Calculated properties

compound	space group	method	result
C10H15ClN4O4	P21	r²SCAN+rVV10	formation energy relative to the convex hull 354 meV atom⁻¹; E_coh per atom 4.46 eV per atom; theoretical density 1.64 g cm⁻³
CsRbGeSe2S	C2/m	r²SCAN+rVV10	electron band mass 1.40 m0